Crystal & Space group & Case & Functional & Remark & Result \\
\hline
SiGe (F-43m) with Cd on 6.25% of the Si sites (1.5×10²¹ cm⁻³) & - & ordered alloy, periodic array of neutral dopants, at the undoped r2SCAN lattice, no spin-orbit coupling & HSE06 on r2SCAN geometries & this method missed its lab check & theoretical hole-induced band gap change in the pristine host (jellium model, equal carrier density) 0.004 eV; optical effective mass of the undoped host with the same number of holes in a jellium background 0.387 m₀; unscreened ħω_p (undoped host, same hole concentration in jellium) 3.23 eV \\
CHOH adsorbed on Rh(211) precovered with 1.7 (EtCp) per nm² & - & 1.78 nm² cell & RPBE//rev-vdW-DF2 & the same calculation in rev-vdW-DF2 missed its lab check on clean surfaces & formation energy (gas-phase references: CH$_4$, H$_2$O, H$_2$) 1.41 eV \\
amorphous indium gallium zinc oxide with an atomic ratio of In:Ga:Zn = 3:2:1 & - & O atom (bonded to 3 In and 1 Ga; 3.38 Å from the defect) at an O vacancy holding one H (charge +1; as H on metal; the missing O was bonded to 1 In, 1 Ga and 1 Zn; nearest metals Ga at 1.8 Å, Zn at 1.9 Å, In at 2.3 Å, Ga at 3.2 Å and Ga at 3.5 Å) & HSE06 on r2SCAN geometries & such values missed their lab check; a learned potential made the glass & ¹⁷O QCC (C_Q) 2.70 MHz \\
InAs (F-43m) with Sb replacing 1.56% of the As atoms (2.8×10²⁰ cm⁻³) & - & periodic doping, neutral charge state, lattice vectors held at pristine r2SCAN+rVV10 values, SOC off & TASK on r2SCAN geometries & not checked against measurements & folding-corrected conduction band slope dE/dk relative to the undoped band's, at the energy one electron per dopant would fill up to 1; unfolded conduction-band spectral weight at the Fermi level expected for one electron per dopant 99 %; projection of the conduction band onto Sb atoms at the Fermi energy for one electron per dopant atom 0.5 %; CB weight on replaced host atom (undoped, at E$_F$ for n = N$_{dopant}$) 0.7 % \\
wurtzite gallium nitride & - & substitutional Mn on the Ga site adjacent to a Li interstitial, charge 0, spin 5/2, about Cs symmetry, nucleus: Ga with 4 N at 1.93 to 1.96 Å, 3.14 Å from the atom with the most spin, mean of 2 alike & hybrid DFT (HSE06) & - & nuclear quadrupole coupling constant (NQCC) of gallium-69 -5.43 MHz; η$_Q$ 0.16; Voronoi atomic spin population ρ 0.006 electrons; PAW-sphere s spin population of the atom 0.002 electrons; p contribution to the site's PAW-sphere spin magnetisation 0.001 electrons; atomic d spin population ρ$_d$ (PAW sphere) 0.002 electrons \\
β-silicon nitride & - & substitutional Pd on the Si site, 0 charge state, S = 1, near-C1 symmetry & PBEsol on HSE06 geometries & the ground state is unsure & net unpaired spin on all nitrogen atoms combined 1.14 electrons; net unpaired spin on all palladium atoms combined 0.76 electrons; net unpaired spin on all silicon atoms combined 0.10 electrons \\
periclase (magnesium oxide) & - & substitutional vanadium on the Mg site, charge +2, spin 1/2, about D4h symmetry, nucleus: V with 6 O at 1.90 to 1.99 Å, part of the defect and with the most spin & PBEsol on HSE06 geometries & - & Voronoi atomic spin population ρ 0.929 electrons \\
Cu & Fm-3m & Ni-H pair (Ni on Cu's site and interstitial H), 108-site supercell, 3.99 Å apart, sharing 1 host neighbour, H beside 6 Cu & DFT (r2SCAN) & - & excess relaxation volume of the pair over the two separated defects combined 0.1 Å3; maximum displacement d$_{max}$ of the host atoms 0.05 Å; partial charge on nickel from Bader analysis -0.06 e; closest Ni-Cu contact 2.49 Å; displacement of Ni from the ideal lattice site 0.00 Å; partial charge on hydrogen from Bader analysis -0.28 e \\
theta-alumina & - & substitutional Hf on the Al site adjacent to substitutional Si on the Al site, most stable configuration of each charge state & hybrid DFT (HSE06) & not checked against measurements & relaxation volume of the defect with charge -2, electron chemical potential at the VBM 15.6 Å3; relaxation volume in charge state -2 with the Fermi level at the conduction band minimum 1.0 Å3; rate of change of the formation energy with equibiaxial tensile strain in (001), charge -2, Fermi level at the top of the valence band -145 meV/%; dE_f/dε (uniaxial stress ∥ [100], tensile ε > 0, q = -2, E$_F$ = E$_{VBM}$) 4 meV/% \\
La interstitial in a-MgAl$_2$O$_4$ & - & q = +1, E$_F$ = E$_g$/2 above the VBM, average of the lowest-energy sites of all cells & PBEsol on r2SCAN geometries & not checked against measurements; a learned potential made the glass; charge or spin leaves the guest in some cells & solution energy relative to bulk La -1.18 eV; incorporation energy relative to an isolated La atom -5.93 eV \\
reaction Ti(N(CH3)2)4* → Ti(CH3NCH2)(N(CH3)2)3* + H* on Si-terminated C54-TiSi2(111) precovered with 13.2 H per nm² & - & simulation cell of 1.82 nm² in the surface plane & optB88-vdW//rev-vdW-DF2 & the same calculation in rev-vdW-DF2 missed its lab check on clean surfaces' barriers; the surface itself rearranges; the layer rearranges into a lower form than its reference; the layer has a lower arrangement that the search missed; counts from the reactant's rearranged layer; the search may have missed a lower arrangement of the layer; may include a further rebuilding of the surface & activation energy (E$_a$) relative to the adsorbed reactant state 1.52 eV \\
H loss from SiH$_4$* to give SiH$_3$* and H* on the Si-terminated (112) facet of tetragonal-phase WSi$_2$ already carrying 6.4 Br adatoms per nm² & - & simulation cell of 1.24 nm² in the surface plane & harmonic transition-state theory on RPBE//rev-vdW-DF2 & the surface itself rearranges; the layer has a lower arrangement that the search missed; the reactant is unbound in this method, so this means little & lg(k$_{fwd}$/s⁻¹) at 200 °C -2.3; lg(k$_{fwd}$/s⁻¹) at 300 °C 0.0; lg(k$_{fwd}$/s⁻¹) at 400 °C 1.7 \\